Computed values

formula; symmetry; functional; result; expt.
BaV₄O₉; P2/c, No. 13; r²SCAN+U; "largest spin moment within a sphere 0.78 μB; best other order less best altermagnet -6.2 meV per magnetic atom"; -
FePt9Zn2; P4/mmm; DFT-r2SCAN; largest spin moment within a sphere 3.54 μB; -
MnHCl₄; C2/c, No. 15; r²SCAN+U+rVV10; largest spin moment within a sphere 3.74 μB; -
Sr₂GaRuO₆; Fm3̄m, No. 225; DFT-r2SCAN; largest spin moment within a sphere 1.52 μB; -
Fe₃Mo₅N₈; C2/m, No. 12; DFT-r2SCAN; largest spin moment within a sphere 3.23 μB; -
Mg₂MnVN₄; Pmn2₁, No. 31; DFT-r2SCAN; "largest spin moment within a sphere 3.04 μB; best other order less best altermagnet -0.4 meV per magnetic atom"; -
Na₂PuF₆; Immm, No. 71; r²SCAN+U; largest spin moment within a sphere 3.53 μB; -
ScTiFeCo; F-43m; DFT-r2SCAN; largest spin moment within a sphere 1.13 μB; -
ZrCoIrGa; F4̄3m, No. 216; DFT-r2SCAN; largest spin moment within a sphere 1.51 μB; -
antiperovskite Mn3ZnN; Pm-3m; DFT-r2SCAN; largest spin moment within a sphere 3.02 μB; ordered moment = 1 μB (cubic, for Mn, 4.2 K, Mn II site)
FeAuO3; C2/m; r²SCAN+U; largest spin moment within a sphere 3.81 μB; -
Sc; R3̄m, No. 166; DFT-r2SCAN; largest spin moment within a sphere 0.50 μB; -
La₅Ta₂O₁₂; C2/m, No. 12; DFT-r2SCAN; largest spin moment within a sphere 0.16 μB; -
Y₁₂Co₅In; Immm, No. 71; DFT-r2SCAN; largest spin moment within a sphere 1.52 μB; -
Cs₂NaRuF₆; Fm3̄m, No. 225; DFT-r2SCAN; largest spin moment within a sphere 0.64 μB; -
Rb₂Mn₃O₄; C2/c, No. 15; r²SCAN+U; "largest spin moment within a sphere 3.98 μB; best other order less best altermagnet -11 meV per magnetic atom"; -